{"compound": "Y₂C₃N₆", "space_group": "C2/m", "system": "Cl at the N position (site 3 of 3), 4.17% Cl", "method": "hybrid DFT (HSE06)", "unit-cell parameter a [Å]": 14.39, "b [Å]": 3.871, "unit cell dimension c [Å]": 5.167, "average distance from the dopant site to its nearest neighbor [Å]": 2.666, "atomic volume change ΔΩ/Ω_0 [%]": 1.856}